Computed values

K2FeBr4 (P-1, triclinic) / r2SCAN+U+rVV10 / principal component of the electric field gradient at the iron site 19.5 ×10²¹ V/m² / EFG asymmetry (Fe) 0.04
Ni3In (Pmmn) / DFT (r2SCAN) / average volume per atom 13 Å3/atom
La8Co2N (C2/m, monoclinic) / DFT (r2SCAN) / magnetization M 0.1 Bohr magnetons per atom
Ag2HfI8 (C2/m) / r2SCAN+rVV10 / average Bader charge of Ag 0.33 e / average Bader charge of Hf 2.09 e / average Bader charge of I -0.34 e
Ca3WN3 (Cmcm, orthorhombic) / DFT (r2SCAN) / bandgap calculated with spin–orbit coupling (SOC) 0.00 eV
Ag2NiCr2S6 (C2/m, monoclinic) / DFT (r2SCAN) / C11 120 GPa / C12 30.7 GPa / C13 40.6 GPa / C22 109 GPa / C23 23.3 GPa / C33 156 GPa
NaNiRhCl6 (P-31c, trigonal) / r2SCAN+U / conduction-band effective mass parallel to the ab plane 12 m_0 / c-axis electron effective mass 16 m_0
La5Pt2In (I4/mcm, tetragonal) / DFT (r2SCAN) / saturation magnetization 0.020 T / degree of spin polarisation at the Fermi energy 3 %